First-principles data

1. wurtzite AlSb (space group P63mc), +0.5% biaxial strain in the (11-20) plane: GLLB-SC me* 0.17 m_e [measured: unstrained AlSb (F-43m): electron mass = 0.3 m_e (approximate)]
2. Li-La-Bi compound LiLaBi2 (space group P4/nmm, tetragonal), -0.75% uniaxial strain along [110]: r2SCAN mean atomic volume 28.6 A^3/atom
3. tin carbide (SnC) (space group R-3m, rhombohedral): PET-OMAD-S (machine-learned potential) (remark: without LO-TO splitting) maximum zone-center phonon frequency (no LO-TO splitting) 842 cm-1
4. ScAl7N8 (scandium aluminum nitride) (space group Cm, monoclinic), +4.5% shear strain between [100] and [001]: PBEsol hole effective mass (harmonic mean over directions) 0.800 m_e, total energy per atom referenced to zero strain 7.098 meV per atom, shearing stress 4.650 GPa
5. Mg4SSeTe2 (space group P4/mmm, tetragonal): SevenNet-l3i5 (machine-learned potential) minimum optical phonon frequency ω_min at the Γ point (imaginary modes negative) -101.7 cm-1
6. InSbSeTe2, sheet, on the lattice of BiSbSeTe2: LAK (remark: doubtful) ionization potential 5.72 eV
7. Sr2ZrSnO6 (strontium zirconium tin oxide) (space group P4/mbm, tetragonal): PBE low-frequency dielectric constant 30.5
8. HfSnSe2Te2, sheet, +4.8% biaxial strain in its plane: r2SCAN WF 6.00 eV